First-principles data

When interstitial oxygen near the interface between HfO2 and Si(001) (0.5 Å into the amorphous HfO2 from interface 1, the upper (001) face of Si against HfO2, bonded to 1 Hf + 2 Si at charge 0, bonded to 1 Hf + 1 Si at charge -2) is calculated with HSE06 (remark: one site in one model; one charge is only metastable; includes a wider rearrangement of the stack; the defect moves or rebonds away from this site; not converged with the cell's size; this method missed its lab check), the (0/-2) charge transition level above the Si VBM is 1.67 eV, the trap level depth Ec − Et for the 0/-2 transition, relative to Ec of silicon is -0.54 eV, the (0/-2) charge transition level above the VBM of amorphous HfO2 is 3.86 eV and the trap depth below the conduction band of amorphous HfO2, 0/-2 transition is 1.70 eV.
We ran r2SCAN on an O vacancy near the interface of HfO2/SiO2 on Si(001) (model 2) (2.0 Å into amorphous HfO2 from interface 3 (the second SiO2/HfO2 interface), site bonded to 3 Hf) (remark: one site in one model; one charge is only metastable; the glass itself may hold the carrier; the defect moves or rebonds away from this site; a lower structure may be missing; the same calculation in HSE06 missed its lab check) and found that its (+2/0) charge transition level above the Si VBM is 1.56 eV.
When a near-interface P–H complex (P on the Si site) in SiO2/Si(001) (Si side of interface 1, d = 2.7 Å) is calculated with HISS (remark: one site in one model; a metastable level in HSE06; includes a wider rearrangement of the stack; its depth differs with its charge; the same calculation in HSE06 missed its lab check), the (+2/+1) charge transition level above the Si VBM is 0.44 eV.
We ran HSE06 on O interstitial near the interfaces of Hf0.5Zr0.5O2 on SiO2 on Si(001) (1.5 Å into the amorphous SiO2 from interface 2, the first interface of SiO2 with Hf0.5Zr0.5O2, bonded to 1 O + 1 Si at charge 0, bonded to 2 Si at charge -2) (remark: one site in one model; one charge is only metastable; the defect moves or rebonds away from this site; its depth differs with its charge; this method missed its lab check) and found that its (0/-1) charge transition level above the Si VBM is -0.07 eV, its trap level depth Ec − Et for the 0/-1 transition, relative to Ec of silicon is 1.20 eV, its (0/-1) charge transition level above the VBM of amorphous SiO2 is 3.52 eV, its trap depth below the conduction band of amorphous SiO2, 0/-1 transition is 3.95 eV, its (0/-1) charge transition level above the VBM of amorphous Hf0.5Zr0.5O2 is 3.03 eV and its trap depth below the conduction band of amorphous Hf0.5Zr0.5O2, 0/-1 transition is 2.28 eV.
We ran HSE06 on an O vacancy near the interface of ZrO2/SiO2 on Si(001) (1.7 Å into the amorphous SiO2 from interface 3, the second interface of SiO2 with ZrO2, at a site bonded to 2 Si) (remark: one site in one model; includes a wider rearrangement of the stack; not converged with the cell's size; this method missed its lab check) and found that its (+2/0) charge transition level above the Si VBM is 0.16 eV, its trap level depth Ec − Et for the +2/0 transition, relative to Ec of silicon is 0.97 eV, its (+2/0) charge transition level above the VBM of amorphous ZrO2 is 3.46 eV, its trap depth below the conduction band of amorphous ZrO2, +2/0 transition is 1.61 eV, its (+2/0) charge transition level above the VBM of amorphous SiO2 is 3.99 eV and its trap depth below the conduction band of amorphous SiO2, +2/0 transition is 3.49 eV.
We ran HSE06 on interstitial Cl near the interface of Si4O5N2 on Si(001) (0.1 Å into the Si from interface 2, bonded to 1 Si at charge +1, bonded to 1 Si at charge -1) (remark: one site in one model; includes a wider rearrangement of the stack; the defect moves or rebonds away from this site; not converged with the cell's size; this method missed its lab check) and found that its (+1/-1) charge transition level above the Si VBM is 0.77 eV, its trap level depth Ec − Et for the +1/-1 transition, relative to Ec of silicon is 0.36 eV, its (+1/-1) charge transition level above the VBM of amorphous Si4O5N2 is 2.98 eV and its trap depth below the conduction band of amorphous Si4O5N2, +1/-1 transition is 3.02 eV.
We ran HSE06 on a Si vacancy defect near the (001) Si/Si3N4 interface (site with 4 bonded Si neighbours, 3.8 Å into Si from interface 1) (remark: one site in one model; the defect moves or rebonds away from this site; includes a wider rearrangement of the stack; its rebonding leaves an atom further out short of a bond; not converged with the cell's size; this method missed its lab check) and found that its (-1/-2) charge transition level above the Si VBM is 0.98 eV, its trap level depth Ec − Et for the -1/-2 transition, relative to Ec of silicon is 0.15 eV, its (-1/-2) charge transition level above the VBM of amorphous Si3N4 is 2.51 eV and its trap depth below the conduction band of amorphous Si3N4, -1/-2 transition is 1.93 eV.
When a Si vacancy defect near the (001) Si/Al2O3 interface (Al2O3/Si(001) interface 1 at the upper face of the Si, 4.6 Å deep in Si, site with Si coordination number 4) is calculated with HISS (remark: one site in one model; one charge is only metastable; a nearby site is lower; a lower state of another sort isn't counted; not converged with the cell's size; the same calculation in HSE06 missed its lab check), the (+2/+1) charge transition level above the Si VBM is -0.13 eV.
We ran HSE06 on interstitial hydrogen near the interface between Si2N2O and Si(001) (z = 0.1 Å into a-Si2N2O (z = 0 at interface 2), nearest bonded atoms 1 N at q = +1 and 1 Si at q = -1) (remark: one site in one model; its depth differs with its charge; this method missed its lab check) and found that its (+1/-1) charge transition level above the Si VBM is 0.98 eV, its trap level depth Ec − Et for the +1/-1 transition, relative to Ec of silicon is 0.15 eV, its (+1/-1) charge transition level above the VBM of amorphous Si2N2O is 2.75 eV and its trap depth below the conduction band of amorphous Si2N2O, +1/-1 transition is 2.25 eV.